Computed values

## interstitial O near the interface of amorphous HfO2 on amorphous In2O3, 0.3 Å into the amorphous HfO2 from interface 2, bonded to 1 Hf + 2 O at charge +2, bonded to 3 Hf at charge -2
TASK results
remark: one site in one model; a metastable level in HSE06; the glass itself may hold the carrier; the same calculation in HSE06 missed its lab check
defect level (+2/+1) above EV of a-In2O3: 0.04 eV